DFT results

Formula; Symmetry; Method; Remark; Result
Si₄B₃₀As₄P; P1̄; HSE; -; calculated smallest direct gap 3.53 eV
SrBrF₅; P2₁/m; PBE0; -; "calculated smallest direct gap 6.24 eV; calculated band gap with SOC 6.14 eV; density ρ 3.18 g/cm^3; decomposition energy (negative if stable) 24 meV/atom"
Ba₂La₂Nd₂Mg₃HfTa₂O₁₈; P3̄; HSE; 4f levels left out; calculated smallest direct gap 5.69 eV
LiCuO2; Fd-3m; r²SCAN+U+rVV10; -; calculated smallest direct gap 1.45 eV
Y2Ge2O7; P43212; HSE; -; calculated smallest direct gap 5.87 eV
BPH₄; P3₁; HSE; -; calculated smallest direct gap 6.63 eV
Zn2Pt2SnO8; Pnnm; HSE; -; calculated smallest direct gap 3.55 eV
boron monosulfide (BS); P6₃/mmc; HSE06+D3; -; "calculated smallest direct gap 3.91 eV; density ρ 2.71 g/cm^3; decomposition energy (negative if stable) 6 meV/atom"